| compound | space group | functional | result |
|---|---|---|---|
| KMgPaTe₃ | P2₁/m, No. 11 | r2SCAN+rVV10 | nearest neighbours (Mg–Te) 2.72 Å; nearest neighbours (Pa–Te) 3.08 Å; nearest neighbours (K–Te) 3.48 Å |
| Fr₃RbS₂ | P4̄m2, No. 115 | r2SCAN+rVV10 shifted to the HSE06 gap | calculated onset above band gap 0.75 eV; onset of direct absorption at 10 per μm 3.55 eV; direct absorption at 589 nm 0.00 per μm; efficiency of an ideal solar cell 0.5 μm thick by direct absorption 3.3 % |